Simulation summary

At the r2SCAN+rVV10 level, AgAl2Cu3Ni (Cm) shows a density of states within about 0.4 eV of the Fermi energy of 0.302 states/eV per atom.

At the HSE06 hybrid DFT level, ZnWO4 (I41/a) shows a theoretical band gap of 3.79 eV.